crystal  space group  case  theory  remark  result
Ag3Al  Pmm2  on the lattice of Ag3In  SCAN  doubtful: the cells may differ in a second way, such as a distortion that only some of them made, so their differences needn't come from the stated change  mean Fermi velocity 9.411 10⁵ m/s
lead cadmium iodide Pb2CdI6  P-31m, no. 162  -2.25% equibiaxial strain in (0001)  r²SCAN+D3(BJ)  -  volume 40 Å³ per atom
intermetallic ZrAgAl  Amm2, no. 38  -  LDA  -  density of states within about 0.4 eV of the Fermi level 0.687 states/eV per atom
SrGe4Se5  Immm  -  PET-MAD-S 1.6 (machine-learned potential)  -  formation energy -0.6 eV per atom